Calculated properties

monoclinic zirconium(IV) oxide, magnesium substitutional on zirconium complexed with a nitrogen substitutional on oxygen (MgZr–NO), charge +3, at a 3-fold site of O, C1 symmetry, local vibrational mode: the 3rd highest of 3
functional: DFT-r2SCAN
share of the mode's kinetic energy (on an O 1.27 Å from the defect's N): 0.43
share of the mode's kinetic energy (on an O 1.26 Å from the defect's N): 0.42
share of the mode's kinetic energy (on the defect's N): 0.14

Al3Ir in P63/mmc, free-standing 0.77 nm thick (0001) film, 6 atomic layers, both faces Al-terminated and cut 1.32 Å above the next Al/Ir layer
functional: RPBE on rescaled r2SCAN geometries
largest atomic magnetic moment: 0.10 μB
lowest atomic magnetic moment (negative if opposed to the largest): -0.10 μB
net sum of the atomic magnetic moments (per 8-atom cell): 0.00 μB

Nb2N in P-31m, dissolved Rh, rich limits set by the pure elements or spontaneous vacancies, ignoring other compounds
functional: RPBE on r2SCAN geometries
remark: not checked against measurements; a lower, disordered structure isn't counted; this route is in doubt
equilibrium activation energy of diffusion as an interstitial, from its most stable site (Nb-rich): 3.80 eV
equilibrium activation energy of diffusion as an interstitial, from its most stable site (N-rich): 5.02 eV

2H-moly disulfide in #194, nitrogen substitutional on sulfur complexed with a selenium substitutional on sulfur (NS–SeS), 2H polytype, at the measured lattice, charge 0, C1 symmetry, local vibrational mode: the highest of 4
functional: DFT-PBEsol
harmonic wavenumber: 585 cm-1

oxidative attack of H2O2 together with NH3 on the Si–Si bond of the silicon model cluster SiF3-SiH3 in water, 3 further explicit waters, etchant at 1 mol/L, its parts already together, an alternative to the lowest path found, multistep oxidation
functional: DLPNO-CCSD(T)/CBS//B3LYP-D4 plus ωB97M-V/SMD solvation
remark: this method missed its lab check
Gibbs energy barrier at 25 °C (largest rise from the reactants or any minimum reached first): 44.9 kJ/mol

alpha-quartz germanium(IV) oxide, tin substitutional on germanium (SnGe), with the pure elements as reservoirs
functional: DFT-HSE06
remark: not checked against measurements
formation energy with Fermi level at valence band top (charge +2): 0.44 eV

Si(100)-(2×1), with one F on each dimer atom, surface Si atom (bonded to 3 Si, and to Ru of the adsorbate; 2.6 Å below the adsorbate-free surface's top heavy atom) beside reacted RuO4 (split into O2Ru (on Si) and 2 × O (on Si)), coverage 0.85 per nm²
functional: r2SCAN on r2SCAN+rVV10 geometries
remark: other products may be lower
Bader charge of Si (ground state): 0.17 e
Bader charge of Si (with the core hole, counting its charge): -1.14 e

aqueous conversion of [Cd(C5H7O2)(OH)(H2O)2] (distorted trigonal bipyramidal, singlet, ligand bound by 2 carbonyl O) to [Cd(C5H7O2)(OH)(H2O)] (tetrahedral, singlet, ligand bound by 2 carbonyl O), balanced by liquid water; ligand, in any protonation state: acetylacetonate
functional: LC-ωPBE-D3(BJ)/SMD//B3LYP-D4 with no outer waters
remark: not checked against measurements
standard Gibbs energy change at 25 °C: -5.2 kJ/mol

Si dangling bond (backed by two C and one N) with added OH near the interface of nitrided SiO2 on 4H-SiC(11-20), 0.7 Å into the 4H-SiC from interface 1
functional: DFT-r2SCAN
remark: one site in one model; the site was built around H, so may be tight; a lower structure may be missing; its depth differs with its charge; not checked against measurements
binding energy (positive if bound) relative to a free OH radical (charge 0 before and after): 5.63 eV
binding energy (positive if bound) relative to a free OH radical (Fermi level at the VBM of 4H-SiC): 4.71 eV
binding energy (positive if bound) relative to a free OH radical (Fermi level at mid-gap of 4H-SiC): 5.63 eV
binding energy (positive if bound) relative to a free OH radical (Fermi level at the CBM of 4H-SiC): 5.39 eV

amorphous oxide of In and Zn in the atomic ratio 5:1, O atom (bonded to 4 In; 2.70 Å from the defect) at an O vacancy (charge 0; the missing O was bonded to 4 In; nearest metals In at 1.9 Å, In at 1.9 Å, In at 2.3 Å, In at 2.4 Å and In at 3.8 Å)
functional: LAK on r2SCAN geometries
remark: such values missed their lab check; a learned potential made the glass; it may ionize in a larger cell
quadrupole coupling C_Q of ¹⁷O: 2.66 MHz

amorphous Ga2O3, Ga atom (bonded to 4 O; 3.88 Å from the defect) at an O vacancy with one H 2.1 Å away (charge -1; as H on metal; the missing O was bonded to 3 Ga; the metals nearest to the vacant site are Ga at 1.4 Å, Ga at 1.6 Å, Ga at 2.2 Å, Ga at 3.2 Å and Ga at 3.6 Å)
functional: DFT-r2SCAN
remark: not checked against measurements; a learned potential made the glass; metals trap two of the electrons; without the cell's charged background, about 0.2 eV higher per unit of positive charge; with the core hole its sign may differ
initial-state Ga 1s binding-energy shift (relative to its element's mean in the defect-free film): 0.47 eV
initial-state Ga 1s binding-energy shift (relative to the same atom without the defect): 0.36 eV

short-circuited Mo(110)/wurtzite Al0.67Sc0.33N(0001)/Mo(110) capacitor, 8 cation planes thick, ordered alloy with zigzag chains of the rarer cation, bcc Mo strained to fit the film, single domain, with In in place of all the outermost cations at its top interface, at the bottom electrode
functional: PBEsol with a finer k-mesh on r2SCAN+rVV10 geometries
remark: the same calculation in r2SCAN+rVV10 missed its lab check; an interface reacted; includes any change in the interface's bonding
change in the electron barrier on polarization switching (pointing away from the electrode minus toward it): -0.43 eV